Computed values

Compound & Space group & System & measured & Theory & Remark & Result \\
\hline
Hf2NbRh6Zn3 & Immm & - & - & MGGAC & - & N(E) within ~0.4 eV of E$_{F}$ 0.434 states/eV per atom \\
La$_{2}$NiN$_{2}$ & I4/mmm & - & - & PBEsol & - & ΔH$_{f}$ -1.18 eV atom⁻¹ \\
TaRuNiZn & F$\bar{4}$3m & - & - & HISS & - & N(E) within ~0.2 eV of E$_{F}$ 0.543 states/eV per atom; mean Fermi velocity ⟨v$_{F}$⟩ 4.727 10⁵ m/s; elastic stiffness c11 153.8 GPa; elastic stiffness c12 276.4 GPa; elastic stiffness c44 115.4 GPa \\
RaMgPH & P3m1 & +1% biaxial strain in the (0001) plane & - & WC & - & calculated min. direct gap 2.196 eV \\
LiAl2NbO6 & R3 & - & - & r2SCAN & without LO-TO splitting & highest Γ-point phonon frequency 750 cm-1 \\
tetragonal IrCoLuGe2 & I-4m2, No. 119 & (001)-plane biaxial strain: +1.5% & - & r2SCAN & - & cell volume per atom 16.5 Å³/atom \\
W$_{2}$Mo$_{2}$Te$_{7}$Se & Pm & - & - & rev-vdW-DF2 & - & ΔH$_{f}$ -0.12 eV atom⁻¹ \\
In$_{2}$Al$_{2}$N$_{3}$As & Pm & (001)-plane biaxial strain: -3% & - & PBEsol & - & cell volume per atom 14.7 Å³/atom \\
MgZnCd$_{2}$STe$_{3}$ & Pm & - & - & PBEsol & - & conduction-band effective mass 0.10 m_0 \\
ZrNi2Ag3 & P6/mmm & on the lattice of ZrNi2Zn3 & - & PBEsol & - & total magnetic moment per atom 0.00 Bohr magnetons per atom \\
Ga2S2Te & I41md & - & - & mTASK & - & calculated electronic band gap 3.34 eV \\
WRuAl$_{2}$ & Amm2 & - & - & r2SCAN & - & cell volume per atom 14.5 Å³/atom \\
Sc$_{3}$BiSeTe$_{5}$ & Cm & (100)-plane biaxial strain: +2%, cell clamped out of plane & - & rVV10 & - & calculated electronic band gap 0.69 eV \\
Sc$_{3}$In$_{2}$Al & P4/mmm & - & - & r2SCAN+SOC & - & ΔH$_{f}$ -0.53 eV atom⁻¹ \\
Ir$_{2}$Cu$_{3}$Al$_{3}$ & P$\bar{6}$2m & - & - & PBEsol & - & cell volume per atom 13.7 Å³/atom \\
AlAsO$_{4}$ & Cmcm & - & AlAsO4 (P3121): formation enthalpy -1431.1 kJ/mol (298.15 K) & PBEsol & - & ΔH$_{f}$ -2.02 eV atom⁻¹ \\
Al$_{3}$GaN$_{2}$P$_{2}$ & Cmm2 & - & - & r2SCAN+SOC & - & N(E) within ~0.4 eV of E$_{F}$ 0.110 states/eV per atom \\
ZrTiW & Imma & - & - & SCAN & - & N(E) within ~0.2 eV of E$_{F}$ 1.356 states/eV per atom \\
K$_{2}$PtP$_{2}$ & Cmcm & - & - & SCAN+rVV10 & doubtful & m$_{h}$* (harmonic average over directions) 0.360 m_0 \\
ZrSHCl & R3m & uniaxial strain ε = +2.4% along [1$\bar{1}$00] & - & rVV10 & - & frequency of the lowest Γ-point optical mode (negative values denote imaginary frequencies) 168.3 cm-1 \\
TaPt$_{2}$S$_{3}$TeSe$_{2}$ & Cm & - & - & mBEEF & - & N(E) within ~0.4 eV of E$_{F}$ 0.346 states/eV per atom \\
MnAu$_{4}$ & I4/m & - & ordered moment 4.15 μB (for Mn, ordered alloy) & LDA & - & N(E) within ~0.2 eV of E$_{F}$ 0.329 states/eV per atom; degree of spin polarisation around E$_{F}$ -6.45 %; largest on-site spin moment 3.923 μ_B \\
CdRh2In & Fm-3m & - & - & PBEsol & - & cell volume per atom 16.0 Å³/atom \\
Rb2CsKAg4Te4 & C2/m & - & - & HSE06 & - & average distance between K and its 12 nearest neighbours 3.844 Å; average distance between Cs and its 12 nearest neighbours 3.863 Å \\
TiIrAg$_{2}$ & P4/mmm & - & - & LDA & - & ΔH$_{f}$ -0.10 eV atom⁻¹ \\
MoIr2Ga & P4/mmm & - & - & PBEsol & - & N(E) within ~0.2 eV of E$_{F}$ 0.414 states/eV per atom; mean Fermi velocity ⟨v$_{F}$⟩ 5.976 10⁵ m/s; G$_{VRH}$ 133.7 GPa; modulus of elasticity (Hill average) 346.9 GPa; elastic stiffness c11 544.3 GPa; elastic stiffness c12 124.5 GPa \\
SrPdAs & Cmcm & - & - & vdW-DF2 & - & cell volume per atom 26.1 Å³/atom \\
Ta5Fe & P4/mmm & - & - & EAM (force field) & - & frequency of the lowest Γ-point optical mode (negative values denote imaginary frequencies) 66.30 cm-1 \\
Ta$_{2}$Ge & I4/mmm & - & - & SOGGA & - & N(E) within ~0.2 eV of E$_{F}$ 0.484 states/eV per atom; mean Fermi velocity ⟨v$_{F}$⟩ 5.427 10⁵ m/s \\
CdZn$_{4}$Te$_{4}$S & I$\bar{4}$ & - & - & PBEsol & without LO-TO splitting & highest Γ-point phonon frequency 283 cm-1 \\
wurtzite BeO & P63mc & -2% biaxial strain in the (10-10) plane & - & r2SCAN+D3(BJ) & - & ΔE vs. the undeformed cell 9.605 meV per atom; direction-averaged in-plane stress σ$_{ip}$ (positive for tension) -11.12 GPa \\
SrGeF$_{6}$ & R$\bar{3}$m & - & - & PBEsol+U & - & ε(0) 12.4 \\